First-principles data

We ran r2SCAN+D3(BJ) on the As3GaIn2 (100) surface (space group Cmc21, #36) (4.1 Å slab) and found that its VBM depth below vacuum is 5.57 eV. We ran r2SCAN on the point defect Vac_La⁰ in LaP2Y (space group P4/mmm, #123) (32-site supercell) and found that its mean outward displacement of first-shell atoms from the defect site is 0.040 Å and its largest host-atom relaxation distance is 0.052 Å. When the InN3Sc2 (010) surface (space group C2/c, #15) (9.6 Å slab) is calculated with HSE06, the VBM depth below vacuum is 4.71 eV. When the point defect In_V in tetragonal scheelite BiO4V (space group I41/a, #88) (sublattice concentration 1/4) is calculated with B3PW91, the calculated largest gap near E_F is 2.413 eV and the calculated electronic gap between occupied and empty levels is 2.413 eV. We ran PBEsol on the (100) surface of SmCoGe (space group Pnma) (10.9 Å film) and found that its density of states N(E) averaged over approximately E_F ± 0.2 eV is 3.470 states/eV per atom, its near-E_F spin polarization is 86.15 % and its largest local spin magnetic moment μ_spin is 5.586 μB. When the CeLi3Sb2 (10-10) surface (space group P-3m1, #164) (3.9 Å slab) is calculated with PBEsol, the surface energy is 0.98 J/m². When the Au2InNi (100) surface (space group I4/mmm, #139) (4.0 Å slab) is calculated with PBEsol, the surface energy is 1.05 J/m². We ran r2SCAN on the Br5Ca4P (010) surface (space group C2/m, #12) (8.3 Å slab) and found that its electron affinity is 2.13 eV. When the point defect In_Mo (3-fold site) in CHfMoN (space group P31m, #157) (sublattice concentration 1/9) is calculated with PBEsol+DMFT, the largest paramagnetic-state d-shell local moment at long times is 0.109 μB and the max. instantaneous d moment is 1.744 μB. We ran PBEsol on Cl6K4Mn (space group Im-3m, #229) and found that its largest local spin magnetic moment μ_spin is 4.444 μB. We ran r2SCAN on Sn substituting for Sb (site 2 of 2) in Sc4AsSb3 (space group Cmmm) (1 in 12) and found that its length of lattice vector a is 8.203 Å, its unit cell dimension b is 11.57 Å, its lattice constant c is 4.078 Å, its average distance from the dopant site to its 6 nearest neighbors is 2.887 Å and its relative change in volume per atom is 0.050 %. We ran HISS on the point defect Ir_Zr⁰ in Ir6TaZr (space group P4/mmm, #123) (32-site supercell) and found that its density of states N(E) averaged over approximately E_F ± 0.4 eV is 0.347 states/eV per atom. We ran PET-OMat-S (machine-learned potential) on Gd2Mg3Ni2 (space group Cmmm, #65) (remark: without LO-TO splitting) and found that its highest phonon wavenumber at q = 0 (without LO–TO splitting) is 213 cm^-1. We ran r2SCAN on the point defect Fe_Cr in AlCr4V (space group F-43m, #216) (sublattice concentration 1/16) and found that its energy of substitution is 0.07 eV. We ran OFR2 on the point defect Ti_Fe⁰ (site 2 of 3) in Fe3PdTi4 (space group P4/mmm, #123) (32-site supercell) and found that its density of states N(E) averaged over approximately E_F ± 0.4 eV is 0.805 states/eV per atom, its near-E_F spin polarization is 16.27 %, its total spin magnetic moment of the cell is 6.32 μB and its largest local spin magnetic moment μ_spin is 1.294 μB. When IKO3 (space group P21/m, #11) is calculated with PBEsol, the mean high-frequency relative permittivity is 3.277 and the n_avg (long-wavelength limit, mean over directions) is 1.810. Experiment gives IKO3 (monoclinic) a refractive index of 1.828 (single crystal, at 589 nm, middle principal value). When the O2Pb (100) surface (space group C2/m, #12) (7.8 Å slab) is calculated with r2SCAN+rVV10, the VBM depth below vacuum is 7.82 eV. We ran r2SCAN on a neutral Ga vacancy in Ta4Ga2N (space group Pbam) (28-atom cell) and found that its mean outward displacement of first-shell atoms from the defect site is -0.021 Å and its largest host-atom relaxation distance is 0.088 Å. When the Se5Te (100) surface (space group C2, #5) (5.3 Å slab) is calculated with PBEsol, the mean NN distance is 2.554 Å, the slab thickness between the outermost nuclei is 3.040 Å and the shortest interatomic distance is 2.434 Å. When BaBiO3 (space group R3, #146) is calculated with HSE12s, the calculated largest gap near E_F is 2.687 eV and the calculated electronic gap between occupied and empty levels is 2.687 eV. When Rb2AgBiCl6 (space group I4/m) is calculated with r2SCAN+D3(BJ)-ATM, the atomic volume is 29.7 Å^3/atom. We ran r2SCAN on the point defect Ru_V in kagome-staircase Ni3O8V2 (sublattice concentration 1/4) and found that its calculated electronic gap between occupied and empty levels is 0.131 eV. When Cs2H5N (space group Cm, #8) is calculated with PBEsol, the hole effective mass m_h* harmonically averaged over directions is 1.095 m_0, the arithmetic mean of the Voigt and Reuss shear moduli is 3.91 GPa, the Young's modulus E in the Hill approximation is 10.33 GPa, the Poisson's ratio (Hill) is 0.323, the polycrystalline longitudinal sound velocity is 2.218 km s⁻¹ and the v_t (polycrystal) is 1.135 km s⁻¹. We ran r2SCAN+SOC on Au substituting for Mg in Mg2Pb5Se7 (space group P-1) (1 in 4) (remark: doubtful: it includes the strain energy of another functional's geometry) and found that its energy of substitution is 3.31 eV.